B_i migration in ruthenium (#194) was studied in r2SCAN (remark: this method missed its lab check on diffusivities), where its migration energy E_m along [001] excluding zero-point energy equals 1.74 eV and its energy barrier to diffusion along [001] with zero-point correction equals 1.72 eV.
N_i migration in copper dialuminide (#140) was studied in r2SCAN+rVV10 on rescaled r2SCAN geometries (remark: not checked against measurements), where its migration energy E_m along [001] excluding zero-point energy equals 1.78 eV and its activation energy for migration parallel to [001] including r2SCAN zero-point energy equals 1.74 eV.